| compound | space group | system | functional | closest molybdenum–carbon distance, charge state +4 [Å] | closest molybdenum–carbon distance, charge state +3 [Å] | closest molybdenum–carbon distance, charge state +2 [Å] | closest molybdenum–silicon distance, charge state +1 [Å] | closest molybdenum–silicon distance, charge state 0 [Å] |
|---|---|---|---|---|---|---|---|---|
| 3C-silicon carbide | F-43m | interstitial Mo atom | DD-RSH-CAM | 1.79 | 1.90 | 2.00 | 2.15 | 2.12 |